B3LYP-D4/C-PCM with 12 explicit outer waters run on [Cu(C5H10NO2S)(H2O)3]⁺ in aqueous solution, octahedral, doublet, ligand bound by 1 amine N, 1 carboxyl O and 1 thioether S; ligand, in any protonation state: L-methioninate finished: Cu–O(ligand carboxyl) bond distance (mean) = 1.987 Å, mean Cu–N_amine distance = 2.005 Å, mean bond length from Cu to the ligand's thioether S = 2.823 Å, mean copper–oxygen distance for inner-sphere water ligands = 2.170 Å, number of hydrogen bonds accepted from the solute by outer-shell water molecules = 6, H-bond count with outer waters (solute as acceptor) = 5